Calculated properties

Task: estimate the rev-vdW-DF2 result for a bilayer of WSSe (S-W-Se from the bottom) on WSSe (Se-W-S from the bottom) midway between AbA BcB and AbA CaC stacking (sites lettered from the bottom, anions in capitals, in an applied vertical field D/ε0, positive upward, atoms held fixed) (remark: not checked against measurements).
Answer: relative energy with respect to AbA BcB stacking at a field of -2 V/nm 17.52 meV per unit cell, relative energy with respect to AbA BcB stacking at a field of -1 V/nm 17.17 meV per unit cell, relative energy with respect to AbA BcB stacking at a field of -0.4 V/nm 16.96 meV per unit cell, relative energy with respect to AbA BcB stacking at a field of 0 V/nm 16.81 meV per unit cell, relative energy with respect to AbA BcB stacking at a field of 0.4 V/nm 16.66 meV per unit cell and relative energy with respect to AbA BcB stacking at a field of 1 V/nm 16.44 meV per unit cell

Task: estimate the r²SCAN+rVV10 result for a parallel bilayer of WS2 midway between AbA BcB and AbA CaC stacking (sites lettered from the bottom, anions in capitals, in an applied vertical field D/ε0, positive upward, atoms held fixed) (remark: not checked against measurements).
Answer: relative energy with respect to AbA BcB stacking at a field of -2 V/nm 14.29 meV per unit cell, relative energy with respect to AbA BcB stacking at a field of -1 V/nm 14.04 meV per unit cell, relative energy with respect to AbA BcB stacking at a field of -0.4 V/nm 13.89 meV per unit cell, relative energy with respect to AbA BcB stacking at a field of 0 V/nm 13.79 meV per unit cell, relative energy with respect to AbA BcB stacking at a field of 0.4 V/nm 13.69 meV per unit cell and relative energy with respect to AbA BcB stacking at a field of 1 V/nm 13.53 meV per unit cell

Task: estimate the DFT-LDA result for a parallel bilayer of MoSe2 midway between AbA BcB and AbA CaC stacking (sites lettered from the bottom, anions in capitals, in an applied vertical field D/ε0, positive upward, atoms held fixed) (remark: not checked against measurements).
Answer: relative energy with respect to AbA BcB stacking at a field of -2 V/nm 21.09 meV per unit cell, relative energy with respect to AbA BcB stacking at a field of -1 V/nm 20.77 meV per unit cell, relative energy with respect to AbA BcB stacking at a field of -0.4 V/nm 20.56 meV per unit cell, relative energy with respect to AbA BcB stacking at a field of 0 V/nm 20.42 meV per unit cell, relative energy with respect to AbA BcB stacking at a field of 0.4 V/nm 20.28 meV per unit cell and relative energy with respect to AbA BcB stacking at a field of 1 V/nm 20.06 meV per unit cell